Computed values

With HSE06 level and multiphonon plus radiative capture, with detailed balance, we obtain for Ca in Ga30In6N36 a temperature of the DLTS peak of 261 K.